First-principles data

crystal	symmetry	case	method	remark	result
P-doped wurtzite GaN (2.08% anion substitution)	-	monodomain state, Ga48PN47 cell at its equilibrium lattice parameters	DFT (LDA)	not checked against measurements	elastic tensor component C11 358 GPa; elastic tensor component C12 135 GPa; elastic tensor component C13 98 GPa; elastic tensor component C33 401 GPa; elastic tensor component C44 94 GPa
gaseous PGMEA	-	name: 1-methoxy-2-propyl acetate	G0W0@ωB97X-D3(BJ)//ωB97X-D3(BJ)	-	negative of the energy of occupied level 1 relative to vacuum, counted from the highest, degenerate levels grouped 10.3 eV; negative of the energy of occupied level 2 relative to vacuum, counted from the highest, degenerate levels grouped 10.6 eV; negative of the energy of occupied level 3 relative to vacuum, counted from the highest, degenerate levels grouped 11.1 eV; negative of the energy of occupied level 4 relative to vacuum, counted from the highest, degenerate levels grouped 12.2 eV; negative of the energy of occupied level 5 relative to vacuum, counted from the highest, degenerate levels grouped 12.3 eV; negative of the energy of occupied level 6 relative to vacuum, counted from the highest, degenerate levels grouped 12.8 eV
zincite (ZnO)	-	P atom occupying an O lattice site, charge 0, Cs symmetry, local vibrational mode: the 3rd highest of 3, in a phonon gap	PBEsol at r2SCAN's lattice	its lab check passed, but had no case like this; may depend on the cell's size and k-points	ν_harm 327 cm^-1
bixbyite In2O3	-	Sn atom occupying an In lattice site adjacent to an O monovacancy, on In bonded to 6 O at 2.19 Å on average, magnetization 0 μB per cell at charge +3 and 1 μB per cell at charge +2	DD-r2SCAN	one charge is never the lowest (negative U); the pair isn't bound at some charges	(+3/+2) defect level above the top of the valence band 2.72 eV; (+3/+2) defect level below the bottom of the conduction band 0.80 eV
half-monolayer (2×1) phase of O in triply coordinated sites on Mo(110)	-	Cl atom (bonded to 3 Mo of the surface) of reacted ClF3 (split into Cl (on Mo) and 3 × F (on Mo)), at a coverage of 0.89/nm²	PBEsol ΔSCF on r2SCAN+rVV10 geometries	its lab check passed, but had no case like this; other products may be lower	BE(Cl 2p3/2) relative to the Fermi edge with single-line experimental calibration 198.84 eV
CH2CCHNH(ads) → CH2CCHN(ads) + H(ads) on Al/Cu-terminated θ-CuAl2(101)	-	-	harmonic transition-state theory on rev-vdW-DF2	this method missed its lab check on barriers	log10 of the rate constant of the forward reaction in s⁻¹ at 200 °C -5.3; log10 of the rate constant of the forward reaction in s⁻¹ at 300 °C -2.1; log10 of the rate constant of the forward reaction in s⁻¹ at 400 °C 0.2
cubic RuSi	Pm-3m	vacancy-assisted Na migration, substituting for Si, as a complex with a vacant Si site	DFT (r2SCAN)	this method missed its lab check; may not be converged with the cell's size	extrinsic diffusion activation energy (fixed vacancy concentration) 2.76 eV
the aqueous cleavage of the Si-N bond of SiH(OH)2-NHSiH3 (a cluster model of silicon nitride) by HF with HCl	-	3 further explicit waters, etchant at 1 mol/L, its parts already together, associative path	ωB97M-V/SMD//B3LYP-D4	this method missed its lab check; the change with temperature is unreliable; ωB97M-V's Si-N barriers are far below those from measured etch rates	ΔG‡(80 °C, largest rise from reactants or any earlier minimum) 32.4 kJ mol⁻¹; log10 of the reaction rate per bond in 1/s from the Eyring equation at 80 °C with the preassociated etchant complex at 1 M 8.1
dissociation of adsorbed Cp into adsorbed cyclo[CCHCHCHCH] and an adsorbed H atom on Ir(100)	-	-	r2SCAN+rVV10//rev-vdW-DF2	the same calculation in rev-vdW-DF2 missed its lab check	ETS − EIS, with the adsorbed reactant as initial state 1.31 eV
α-quartz SiO2(0001), fully dehydroxylated, Si–O–Si bridged	-	etch step (*O)SiF3 + HF(g) → *OH + SiF4(g) (HF breaking the last Si-O back bond; once the site has reacted with 3 HF), supercell cross-section 1.44 nm²	HSE06-D3(BJ)//r2SCAN+rVV10	one edge is a state of the slab's back	position of the slab's lowest empty electronic level after the step and loss of any gaseous product (vacuum level set to zero) -1.90 eV
bare Al(111) slab	-	surface Al atom (bonded to 9 Al, and to C of the adsorbate; level with the adsorbate-free surface's top heavy atom) beside the adsorbed product of the step CCTBA → CO* + C11H10Co2O5* (CCTBA dissociates at its Co-C bond), at a coverage of 0.91/nm²	RPBE ΔSCF on r2SCAN+rVV10 geometries	its lab check passed, but had no case like this; the product may have lower forms	BE(Al 2p3/2) relative to the Fermi edge with single-line experimental calibration 72.91 eV; Al 2p3/2 core-level shift with respect to the substrate line 0.27 eV
one S atom on free-standing monolayer 1H-MoS2 with two S vacancies, one in each face and as close as they can be	-	-	RPBE-D3(0) on r2SCAN+rVV10 geometries	r2SCAN+rVV10 missed the one such barrier measured; bonds of the sheet break open; changing places with one of the sheet's atoms may be far easier; partly strain, at r2SCAN+rVV10's lattice constant	energy of the membrane-crossing transition state relative to the separated atom and sheet -2.85 eV; ΔETS (permeation, pristine-sheet adatom reference) -0.82 eV
amorphous multicomponent oxide with In, Ga and Zn cations in a mole ratio of 2:1:2	-	O atom (bonded to 1 In and 2 Ga; 2.94 Å from the defect) at an O vacancy holding one H (charge +1; as H on metal; the missing O was bonded to 2 In and 1 Zn; nearest metals In at 2.0 Å, Zn at 2.1 Å, In at 2.1 Å, Zn at 2.9 Å and Ga at 3.6 Å)	LAK on r2SCAN geometries	such values missed their lab check; a learned potential made the glass	¹⁷O quadrupolar coupling constant C_Q 4.56 MHz
Si0.5Ge0.5(100)-(2×1), with one Cl on each dimer atom	-	etch step (*Ge)(*GeCl)(*Si)SiCl + H(g) → Si-H-Ge, with the radical bridging the two atoms whose bond has parted (H• breaking the Si-Ge back bond, from the Si side), 1.22 nm^2 surface supercell	r2SCAN+rVV10	a structure isn't fully relaxed; its electronic state is in doubt; one random arrangement of the alloy	ZPE(product) − ZPE(separated reactants) 0.15 eV
amorphous In-Ga-Zn oxide (In:Ga:Zn = 2:1:3)	-	H atom (neighbours Zn at 1.64 Å (which has 3 O), Zn at 1.68 Å (3 O); nearest O at 2.86 and 2.89 Å) at an O vacancy holding two H (charge 0; as two H on metals; the missing O was bonded to 1 Ga and 3 Zn; nearest metals Zn at 1.9 Å, Zn at 2.0 Å, Zn at 2.5 Å, Ga at 3.2 Å and Zn at 3.3 Å)	LAK on r2SCAN geometries	such values missed their lab check, which had only other elements; a learned potential made the glass	quadrupolar coupling C_Q(²H) 0.056 MHz; quadrupolar asymmetry parameter ηQ 0.72
4H-SiC	-	Sc atom occupying a Si lattice site adjacent to a Si-on-C antisite, 4H polytype, charge +1, on the Si site with 4 C at 1.88 to 1.89 Å and the C site with 4 Si at 1.88 to 1.90 Å, atom: C with 3 Si at 1.83 to 1.84 Å and 1 Sc at 2.14 Å, 2.1 Å from the defect	PBEsol ΔSCF on r2SCAN geometries	such values missed their lab check	C 1s core-level shift relative to the same site in the perfect crystal -0.49 eV; C 1s XPS chemical shift vs. the mean of all carbon sites in the defect-free crystal -0.52 eV
HfZrO4	Pc	Si on Hf's site next to Ta on Hf's site, polar orthorhombic phase, Hf and Zr in alternate (001) planes, charge 0, spin 1/2, about C1 symmetry, nucleus: Zr with 7 O at 2.06 to 2.26 Å, 3.35 Å from the atom with the most spin	hybrid DFT (HSE06)	hardly checked against measurements for such a metal; this charge is never the stable one; the isotropic part is numerically unsure by about 3 MHz; the isotropic part lacks core polarization	a_iso(⁹¹Zr) -8.35 MHz
SiO2-capped Si0.75Ge0.25(110) pseudomorphically strained to silicon	-	added B atom (bonded to 2 O at 1.36 Å and 1 Si at 2.07 Å; 1.1 Å into the amorphous SiO2 from the interface) at a Si dangling bond (backed by two O and one Si) with B in place of the Si (charge 0; 1.1 Å into the amorphous SiO2 from the interface) in a stack	r2SCAN ΔSCF on HSE06 geometries	atoms' shifts narrowly missed their lab check; one small model of the interface	B 1s BE referenced to the Si0.75Ge0.25 VBM (calibrated to a single experimental peak) 191.38 eV
As dangling bond (backed by three Ga) near the interface of HfO2 on GaAs(110)	-	1.3 Å into the GaAs from interface 1, the upper (110) face of GaAs against HfO2, total charge +1, reaction: As-H + H on an anion → bare As + H2	HSE06 + transition-state theory with a kT/h prefactor	one path at one site in one model; an end point may not be fully relaxed; more than one step, with one saddle converged; HSE06 and r2SCAN have different tops; not checked against measurements	log10 of the zero-point-energy-corrected forward reaction frequency in Hz (s⁻¹) at 125 °C -8.2; log10 of the zero-point-energy-corrected forward reaction frequency in Hz (s⁻¹) at 400 °C 0.7
biaxially strained GaN(10-10) (+1.5% in plane, otherwise clean)	-	reaction CH3* + H* → CH4(g) (recombinative desorption) at two bonded surface atoms (Ga-CH3 and N-H), periodic surface cell, 1.35 nm²	HSE06-D3(BJ)//r2SCAN+rVV10	r2SCAN+rVV10 missed its lab check on barriers	activation energy barrier (Ea) 2.42 eV; activation energy of the reverse reaction starting from the adsorbed products 1.00 eV
sapphire (Al2O3)	-	Li atom occupying an Al lattice site, net spin moment: 2 μB for charge +2, 1 μB for charge +1	HSE06 + one-dimensional multiphonon theory	the carrier changes its orbital on the way; from an extrapolated curve; such values missed their lab check badly, and real capture can be far faster	direct non-radiative multiphonon capture cross-section for holes at 300 K, defect initially in charge state +1 8.4e-21 cm²; direct non-radiative multiphonon capture cross-section for holes at 150 K, defect initially in charge state +1 3.7e-22 cm²; direct non-radiative multiphonon capture cross-section for holes at 450 K, defect initially in charge state +1 6.5e-20 cm²; direct multiphonon rate coefficient for hole capture at T = 300 K into the defect with initial charge q = +1 6.7e-14 cm³/s; activation energy of the hole capture cross section near 300 K for charge state +1 0.13 eV
HfSiO4	I41/amd	N on O's site, net spin 1 μB at charge +4 and 2 μB at charge +3	DD-r2SCAN	it has rearranged away from the named sites; the same atoms are lower as another defect; one charge is never the lowest (negative U); the spin is unsure; from an extrapolated curve; such values missed their lab check	Franck–Condon energy EFC in final charge state +4, from the ground-state geometry of initial charge state +3 4.40 eV
the gas-phase ion-pair formation e⁻ + As(NEtMe)2(OH) → As(NEtMe)2⁺ + OH⁻ + e⁻	-	-	B2GP-PLYP-D3(BJ)//ωB97X-D3(BJ)	not checked against measurements	thermodynamic threshold (T = 0 K) 7.47 eV
Sn on Ga's site near the interface of amorphous Al2O3 on β-Ga2O3(-201)	-	0.5 Å from interface 1 on the β-Ga2O3 side	HISS	one site in one model; the same calculation in HSE06 missed its lab check	ε(+1/-1) above the β-Ga2O3 valence band maximum 5.28 eV